Calculated properties

RPBE//rev-vdW-DF2 gives CH3/Ru(10-15) precovered with dmpd at a density of 1.2 nm⁻² (1.69 nm² cell, dmpd: 2,4-dimethylpentadienyl) (remark: the same calculation in rev-vdW-DF2 missed its lab check on clean surfaces; the clean surface's cell may differ in width) an adsorption energy penalty vs. the clean surface (positive = weaker binding) of 0.07 eV.